DFT results

Q: What does r2SCAN0 give for Zn2SeTe (space group R3m)?
A: The theoretical E_g is 2.5 eV.
Experimentally, ZnSe0.5Te0.5 (alloy, F-43m) has a band gap of 2.3 eV.